Computed values

Calculations on gaseous AsEt2 with PBE0-D3(BJ) yield a d(As-C), centre to ligand of 1.972 Å, an IAO atomic charge at the As center of 0.30 e and a QTAIM atomic charge q(As) at the central atom of 0.54 e.
Calculations on gaseous AsMe2(NCO) (name: (isocyanato)dimethylarsine) with ωB97X-D3(BJ) yield a distance from the arsenic centre to a ligand carbon atom of 1.949 Å, an As–N distance of 1.868 Å, an angle subtended at As by two C atoms of 97 degrees and a θ_C-As-N of 96 degrees.